r2SCAN meta-GGA gives Si3P2 (P3m1) an enthalpy of formation of -0.10 eV/atom.